Simulation summary

1. K3La(AsO4)2 (#4), (100) facet, K termination above O, from the bulk band edges: DFT-HSE06 electron affinity 0.18 eV
2. ordered Sb2Se1.5S1.5 (#26), (010) facet, S termination above Sb, S, Se and Sb: r²SCAN+rVV10 outer atoms move out from slab middle (S) 0.07 Å
3. Sr2Cu2CoO2S2 (I4/mmm), neutral Co vacancy, Co-rich: DFT-r2SCAN defect formation energy 0.70 eV
4. barium titanium oxide Ba4Ti3O10 (#42), O self-interstitial: r²SCAN with HSE06 band edges transition level above valence band (+2/0) 0.30 eV, transition level below conduction band (+2/0) 3.54 eV, transition level above valence band (0/-2) 2.23 eV, transition level below conduction band (0/-2) 1.61 eV
5. lanthanum ruthenium arsenide LaRu2As2 (#139), dilute limit of Si doping: DFT-r2SCAN (remark: it replaces As) heat of solution at saturation 0.23 eV, change of volume -2.8 Å³ per solute atom
6. β-Mn2V2O7 (#12), (111) facet, O termination above O, from the bulk band edges: DFT-HSE06 ionization energy 7.24 eV; vs expt.: Mn2V2O7 (phase not stated): ionisation energy = 5.5 eV (film, UPS)
7. Si, monovacancy: DFT-HSE06 (remark: the host may rearrange around v_Si(-2)) net spin moment (charge -2) 0 μB
8. PdP2 (C2/c), (110) surface, ending in Pd over P, from the bulk band edges: DFT-HSE06 electron affinity 3.84 eV
9. cubic Yb2Ge2O7, (110) facet, a half layer of YbGe termination above 2 O: DFT-r2SCAN filled surface states above valence top 0.62 eV, tensile surface stress averaged over directions -0.8 N/m
10. CdZnSi2P4 (#82), substitutional C on the P site: DD-RSH-CAM transition level above valence band (+1/-1) 0.18 eV, transition level below conduction band (+1/-1) 2.01 eV
11. magnesium arsenide Mg3As2 (#206), substitutional C on the As site, position 8a, x/a = 0, y/b = 0, z/c = 0: r²SCAN with HSE06 band edges (remark: further charges may be stable) transition level above valence band (0/-1) 0.25 eV, transition level below conduction band (0/-1) 1.80 eV
12. NbOBr2 (#5): DFT-HSE06 calculated layer band gap 1.84 eV